Simulation summary

clean (110) surface of NiAl, surface Al atom (bonded to 6 Ni and 4 Al, and to Cl of the adsorbate; level with the adsorbate-free surface's top heavy atom) beside reacted SiMeCl3 (split into CH3Cl2Si (on Ni) and Cl (on Al and Ni)), areal coverage of 1.08 per square nanometer | r2SCAN ΔSCF on r2SCAN+rVV10 geometries (remark: its lab check passed, but had no case like this; its calibration, in a metal, may not carry over; other products may be lower) | BE(Al 2p3/2) relative to the Fermi edge with single-line experimental calibration 72.93 eV